First-principles data

1. LaAgO2 (space group P-6m2), -1.5% (0001) biaxial strain: PET-OMat-S (machine-learned potential) volume per atom 18 Å3/atom
2. LuAlO3 (LuAP) (space group P6_3/mmc): GGA-PBE volume per atom 12 Å3/atom